Calculated properties

BeICl [Cmmm] by rev-vdW-DF2 => D_calc 3.45 g/cm^3
Li5(O2)F3 [P-1] by r²SCAN => D_calc 2.48 g/cm^3, crystal binding energy relative to isolated atoms 4.03 eV per atom
rhombohedral Li5S2Cl [R3m] by time-dependent LDA => main EELS peak energy (TDDFT) 17.2 eV
rhombohedral Sn3RhPO4 [R3] by r²SCAN+rVV10 => ¹¹⁹Sn QS 5.20 mm/s